Calculated properties

ScCo3B2 (P6/mmm) was studied in GGA-PBEsol, where its magnetization M equals 0.0 μ_B/atom.
Within revTPSS, FeTiN₂ (No. 227) is found to have a magnetization M of 1.0 μ_B/atom.
Within r2SCAN meta-GGA, Sr₂Pt(OH)₂S₂ (No. 14) is found to have a magnetization M of 0.0 μ_B/atom.
Within r2SCAN meta-GGA, TaMnCoAl (No. 216) is found to have a magnetization M of 0.0 μ_B/atom.
Within r2SCAN meta-GGA, Pd₂₅Ge₉ (No. 147) is found to have a magnetization M of 0.0 μ_B/atom.
Na₂Li₆Ir₆As₇ (No. 174) was studied in r2SCAN+rVV10, where its magnetization M equals 0.0 μ_B/atom.
Zn₈(NH₂)₃(OH)₂F₁₁ (No. 1) was studied in HSE06 hybrid DFT, where its magnetization M equals 0.0 μ_B/atom.
Ac₃O₄ (No. 164) was studied in r2SCAN meta-GGA (remark: the magnetic order is undecided), where its magnetization M equals 0.0 μ_B/atom.
CdZnSi2N4 (Pc) was studied in HSE06 hybrid DFT, where its magnetization M equals 0.0 μ_B/atom.
Within r2SCAN+rVV10, Ag₂Ga₂TeSe₃ (No. 5) is found to have a magnetization M of 0.0 μ_B/atom.
Within revTPSS, TcIrAl₃ (No. 107) is found to have a magnetization M of 0.0 μ_B/atom.
Within r2SCAN meta-GGA, MgAl₂Si₁₀O₂₄ (No. 1) is found to have a magnetization M of 0.0 μ_B/atom.
Within r2SCAN meta-GGA, ScZrC (No. 59) is found to have a magnetization M of 0.0 μ_B/atom.
Within r2SCAN meta-GGA, Sr₃Ir₂O₇ (No. 15) is found to have a magnetization M of 0.0 μ_B/atom.
Bi4FeGa3O12 (R3c) was studied in r2SCAN+U (remark: the magnetic order is undecided), where its magnetization M equals 0.0 μ_B/atom.
Within r2SCAN meta-GGA, Ca₃Bi₂Al₂O₃ (No. 155) is found to have a magnetization M of 0.0 μ_B/atom.